r2SCAN predicts that FeRuO4 in P21/c has a maximum on-site magnetic moment of 3.61 μB, a volume magnetization μ0M of 0.00 T and an E(lowest non-FM order) − E(FM) of -36.3 meV per magnetic atom. r2SCAN gives cubic ZrCoPdIn in F-43m, No. 216 a maximum on-site magnetic moment of 1.76 μB, a volume magnetization μ0M of 0.00 T, a magnitude of the spin polarisation P at the Fermi energy of 0.00 % and an E(lowest non-FM order) − E(FM) of -29 meV per magnetic atom. r2SCAN gives orthorhombic Hf6V2Ge in Amm2, No. 38 a maximum on-site magnetic moment of 1.52 μB, a volume magnetization μ0M of 0.00 T and a magnitude of the spin polarisation P at the Fermi energy of 0.00 %. r2SCAN gives tetragonal CoPd4Zn3 in I4/mmm, No. 139 (remark: the magnetic order is undecided) a maximum on-site magnetic moment of 2.10 μB, a volume magnetization μ0M of 0.24 T, a magnitude of the spin polarisation P at the Fermi energy of 26 % and an E(lowest non-FM order) − E(FM) of 2 meV per magnetic atom. r2SCAN predicts that V9TlSn2 in P-3c1 has a maximum on-site magnetic moment of 1.64 μB, a volume magnetization μ0M of 0.00 T, a magnitude of the spin polarisation P at the Fermi energy of 0.00 % and an E(lowest non-FM order) − E(FM) of -79 meV per magnetic atom. r2SCAN predicts that tetragonal VCu2Zn in P4/m, No. 83 has a maximum on-site magnetic moment of 1.08 μB, a volume magnetization μ0M of 0.00 T, a magnitude of the spin polarisation P at the Fermi energy of 0.00 % and an E(lowest non-FM order) − E(FM) of -11 meV per magnetic atom. r2SCAN gives orthorhombic Nb2WCoB3 in Cmcm, No. 63 (remark: the magnetic order is undecided) a maximum on-site magnetic moment of 0.42 μB, a volume magnetization μ0M of 0.00 T, a magnitude of the spin polarisation P at the Fermi energy of 0.00 % and an E(lowest non-FM order) − E(FM) of -1 meV per magnetic atom. r2SCAN predicts that tetragonal NiMnTi2N4 in P4/mmm, No. 123 has a maximum on-site magnetic moment of 3.38 μB, a volume magnetization μ0M of 0.00 T, a magnitude of the spin polarisation P at the Fermi energy of 0.00 % and an E(lowest non-FM order) − E(FM) of -148 meV per magnetic atom. r2SCAN gives AlRuO3 in I4/mmm a maximum on-site magnetic moment of 1.12 μB, a volume magnetization μ0M of 0.00 T and an E(lowest non-FM order) − E(FM) of -18 meV per magnetic atom. PBEsol predicts that LuYMn4 in I-4m2 has a maximum on-site magnetic moment of 1.81 μB, a volume magnetization μ0M of 0.00 T, a magnitude of the spin polarisation P at the Fermi energy of 0.00 % and an E(lowest non-FM order) − E(FM) of -39 meV per magnetic atom. r2SCAN+U+rVV10 gives AgVI3 in R3c a maximum on-site magnetic moment of 2.70 μB, a volume magnetization μ0M of 0.23 T and an E(lowest non-FM order) − E(FM) of 1 meV per magnetic atom. r2SCAN gives cubic TiFeIrSi in F-43m, No. 216 a maximum on-site magnetic moment of 1.81 μB, a volume magnetization μ0M of 0.00 T, a magnitude of the spin polarisation P at the Fermi energy of 0.00 % and an E(lowest non-FM order) − E(FM) of -92 meV per magnetic atom. r2SCAN+U gives trigonal Ni2MoO6 in P-31m, No. 162 a maximum on-site magnetic moment of 1.20 μB, a volume magnetization μ0M of 0.27 T, a magnitude of the spin polarisation P at the Fermi energy of 100 % and an E(lowest non-FM order) − E(FM) of 12 meV per magnetic atom. r2SCAN+rVV10 predicts that orthorhombic VNi3P3 in Pnma, No. 62 has a maximum on-site magnetic moment of 0.66 μB, a volume magnetization μ0M of 0.00 T, a magnitude of the spin polarisation P at the Fermi energy of 0.00 % and an E(lowest non-FM order) − E(FM) of -12 meV per magnetic atom. r2SCAN+U predicts that orthorhombic FeOBr in Pca21, No. 29 has a maximum on-site magnetic moment of 3.71 μB, a volume magnetization μ0M of 0.00 T and an E(lowest non-FM order) − E(FM) of -189 meV per magnetic atom. r2SCAN gives tetragonal Na2MgMn2P2F2 in I4/mmm, No. 139 a maximum on-site magnetic moment of 3.70 μB, a volume magnetization μ0M of 0.00 T and an E(lowest non-FM order) − E(FM) of -581 meV per magnetic atom.